Calculated properties

Formula, Symmetry, System, Theory, Remark, "Em(ΔV/V0 = -1.5%, hydrostatic strain) [eV]", "Em(ΔV/V0 = +1.5%, hydrostatic strain) [eV]", Hopping barrier for (001) biaxial strain of -2% [eV], "Diffusion barrier under uniaxial [100] loading, strain -1% [eV]", "Diffusion barrier under uniaxial [100] loading, strain +1% [eV]"
o-hafnium dioxide, Pca21, "Si diffusing interstitially, path: the lowest for long-range travel along one line, charge 0", r2SCAN, a rival form or path lies close; not checked against measurements, 1.627, 1.209, 1.589, 1.401, 1.416